crystal	space group	system	method	remark	result
SnTiHf2O8	Immm	neutral Ti on the Hf site, 24-atom cell, from the pure elements	PBE	doubtful: it includes the strain energy of another functional's geometry	ΔE_f 1.2 eV
ZnScGaO4	Imma	-	r2SCAN+D3(BJ)	-	effective mass of electrons 0.31 m0
BiPb	Fm-3m	-	PBEsol	-	average volume per atom 33 Å3/atom
Al2GaInO6	R3	-	HSE06@PBE	-	calculated width of the largest electronic gap close to E_F 4.644 eV; calculated HOMO-LUMO gap 4.644 eV
ScVSi2	Pmn21	(100) surface, 3.6 Å film	PBE	-	average nearest-neighbour interatomic distance 2.483 Å; film thickness (nucleus to nucleus) 2.207 Å; min. internuclear distance 2.402 Å
α-SnO	P4/nmm	sheet, 3 layers	LDA	-	energy of cleavage 0.6 J m⁻²
SnGe5	P3m1	neutral Ge interstitial, 24-atom cell	PBE	doubtful	average DOS within approximately ±0.4 eV of the Fermi level 0.262 states/eV per atom
CdPb3Se4	R-3m	-	PBEsol	-	calculated width of the largest electronic gap close to E_F 0.327 eV; calculated HOMO-LUMO gap 0.327 eV
SrN2	I4/mmm	-	PET-OMAD-S (machine-learned potential)	-	average volume per atom 15 Å3/atom
Cd3Zn2S4Te	I-4m2	-	PET-OMat-S (machine-learned potential)	-	bulk modulus K 53 GPa
Zn2SSe	R3m	-	PBE0@PBE	-	calculated width of the largest electronic gap close to E_F 3.322 eV; calculated HOMO-LUMO gap 3.322 eV
SiC	Pmma	P substituting for Si (next to 4 C), 1 in 16	GFN1-xTB (tight binding)	-	average DOS within approximately ±0.4 eV of the Fermi level 0.190 states/eV per atom